First-principles data

- TaNb5N6 [P-62m]: PBEsol formation energy -1.31 eV per atom
- CoZnSn2O6 [R3]: HSE06 volume 11.4 Å^3/atom
- GaAlAsSb [P3m1], -2.4% biaxial strain in the (0001) plane: PET-OMat-S (machine-learned potential) volume 25.7 Å^3/atom
- tricalcium dinitride [P-3m1], +2.4% equibiaxial strain in (10-10): r²SCAN+D3(BJ)-ATM volume 17.2 Å^3/atom
- W2Mo2S7Se [P3m1]: rVV10 volume 18.9 Å^3/atom
- InAl3Sb4 [Pmm2], -0.8% uniaxial strain along [100]: r²SCAN static dielectric constant 12.6
- SrAg2O2 [I41/amd]: HSE06 volume 17.0 Å^3/atom
- CrIr5 [Cmmm], lattice parameters set to CrCu5 values: r²SCAN density of electronic states g(E) within roughly 0.2 eV on either side of the Fermi level 0.721 states/eV per atom